First-principles data

reactant complex of the gas-phase protolysis Cu(dmap)2 + N2H4 → Cu(NH2NH)(dmap) + Hdmap, doublet; Hdmap: 1-dimethylamino-2-propanol, dmap: 1-dimethylamino-2-propoxide
functional: ωB97X-D3(BJ)
Cu–O distance (bond broken in the reaction): 1.92 Å
Mayer bond order of the Cu–O bond broken in the reaction: 1.00
H–N distance (bond broken in the reaction): 1.02 Å
Mayer bond order of the H–N bond broken in the reaction: 0.97
distance between the Cu and N atoms that become bonded in the reaction: 2.30 Å
Mayer bond order of the new Cu–N bond made by the reaction: 0.27